Simulation summary

According to HSE06, Si8P7N in Cm, monoclinic has a mean distance from N to its 3 nearest neighbours of 1.805 Å and a mean distance from P to its 3 nearest neighbours of 2.233 Å.
At the PBEsol level, YAg8(100) surface in I4/mmm, tetragonal (8.8 Å film) shows a calculated band gap of 0.00 eV.
According to HSE06, Y3Co2Al9 in C2/m, monoclinic has a density of states within about 0.4 eV of the Fermi level of 0.272 states/eV per atom.
At the r2SCAN+D3(BJ) level, Ta9As2Te16 in P1 (far pair) shows a density of states within about 0.4 eV of the Fermi level of 0.397 states/eV per atom.
At the HSE06 level, Sn3As2S6(10-11) surface in P-3, trigonal (13.2 Å film) shows a mean distance to the nearest neighbour of 2.372 Å, a distance between the film's outermost nuclei of 11.27 Å and a shortest distance between two atoms of 2.193 Å.
At the HSE06 level, SnSiGe2(10-10) surface in P-3m1, trigonal (3.6 Å film, hydrogen-capped) shows an electron affinity of 3.27 eV.
According to WC, HfRuPdGa(100) surface in I-4m2, tetragonal (10.5 Å film) (remark: doubtful: it includes the strain energy of another functional's geometry) has a surface energy of 2.11 J/m2.
According to PBEsol, a Pd_Cu center (5-fold site) in LaCu2SnSb in Cmme, orthorhombic (1 in 12) has a substitution energy of -0.95 eV.
At the LDA level, Y5Sc4In4(101) surface in I4/m, tetragonal (8.8 Å film) shows a calculated band gap of 0.00 eV.
According to r2SCAN, Cu substituting for Ca in orthorhombic CaTiO3 in Pnma (1 in 8) has a net spin moment of the cell of 1 μB and a largest spin moment on one atom of 0.662 μB.
According to PBEsol, a neutral Ge vacancy (next to 4 Sn) in Si5Ge2Sn3 in Imm2 (30-atom cell, from the pure elements) has a defect formation energy of 1.15 eV.
According to r2SCAN, a v_Ga^{×} center in ScHfPd4Ga2 in P-6m2, hexagonal (32-atom cell) has a density of states within about 0.4 eV of the Fermi level of 0.511 states/eV per atom.
At the PBEsol+U level, a v_Ni^{×} center (site 2 of 2) in tavorite LiNiSO4F (32-atom cell) shows a calculated gap between filled and empty levels of 0.132 eV.
According to PBEsol, a Si_P center (next to 1 Al and 3 Ga) in Ga2AlBP4 in P3m1, trigonal (1 in 16) has a substitution energy of 1.72 eV.
According to SevenNet-0 (machine-learned potential), Cs4IrSO3 in Cm, monoclinic has an elastic Debye temperature of 129.1 K.
At the PET-MAD-S 1.6 (machine-learned potential) level, a v_Cu^{×} center (site 1 of 2) in NbCu2 in P63/mmc, hexagonal (36-atom cell, Cu-rich) shows a defect formation energy of 2.12 eV.
At the PBEsol level, BaIn3Bi2 in C2/m shows a density of states within about 0.4 eV of the Fermi level of 0.406 states/eV per atom, a shear modulus (Hill average) of 11.23 GPa, a Young's modulus (Hill average) of 28.94 GPa, a Poisson's ratio (Hill average) of 0.288, a longitudinal speed of sound in a polycrystal of 2.180 km/s and a transverse speed of sound in a polycrystal of 1.189 km/s.
At the HSE06 level, ZrTiMo2C4 in C2/m shows a density of states within about 0.2 eV of the Fermi level of 0.237 states/eV per atom.
According to r2SCAN, Ni substituting for Al (5-fold site) in La2Ag2Al3 in C2/m (1 in 12) has a substitution energy of 0.46 eV.
At the HSE12s level, a neutral Ga-on-Al antisite in a sheet of GaAlS3 (20-atom cell) shows a calculated widest gap near the Fermi level of 3.430 eV and a calculated gap between filled and empty levels of 3.430 eV.
According to rMS-RPBEl, a neutral vanadium antisite on the aluminum site (site 2 of 2) in V12Al3Ge in Pmmm, orthorhombic (32-atom cell, from the pure elements) (remark: doubtful: it includes the strain energy of another functional's geometry) has a defect formation energy of 0.17 eV.
At the HSE12s level, GaAl2As2Sb(010) surface in Imm2, orthorhombic (18.5 Å film) shows an electron affinity of 3.97 eV.
At the r2SCAN level, a Na_Si center in Y5Si3 in P63/mcm, hexagonal (1 in 12) shows a substitution energy of 3.95 eV.
At the r2SCAN+D4+SOC level, LaAuZn2In(100) surface in I-4m2, tetragonal (4.4 Å film) (remark: doubtful) shows a density of states within about 0.2 eV of the Fermi level of 0.641 states/eV per atom.